formula & space group & functional & remark & CBM effective mass [m₀] \\
\hline
CuCd$_2$GaTe$_3$S & Cm & DFT (PBEsol) & - & 0.05 \\
CsCuSe & Cmcm & HISS+SOC & - & 0.39 \\
InAlS2 & Ima2 & DFT (LDA) & doubtful & 0.32 \\
Ca$_3$PbMo$_2$O$_{10}$ & Pmm2 & r²SCAN+rVV10 & doubtful & 1.91 \\
NaLiBe$_2$As$_2$ & P$\bar{3}$m1 & DFT (r2SCAN) & - & 0.41 \\
VGe$_3$O$_8$ & Immm & DFT (r2SCAN) & doubtful & 2.99 \\
CaBiBS$_4$ & C2/m & DFT (LDA) & - & 0.31 \\
InAl$_2$Ga$_2$Sb$_5$ & Imm2 & DFT (PBEsol) & - & 0.03 \\